First-principles data

When a Zn atom (bonded to 4 O; 4.00 Å from the defect) at an O vacancy holding one H (charge +1; as H on metal; the missing O was bonded to 1 In, 1 Ga and 1 Zn; nearest metals Ga at 1.7 Å, Zn at 2.0 Å, In at 2.3 Å, Ga at 2.8 Å and Ga at 3.3 Å) in amorphous InGaZnO₄ with a low mass density of 5.53 g cm⁻³ is calculated with HSE06 on r2SCAN geometries (remark: such values missed their lab check; a learned potential made the glass; includes a lasting rearrangement of the glass), the nuclear quadrupole coupling constant C_Q of ⁶⁷Zn is 40.4 MHz.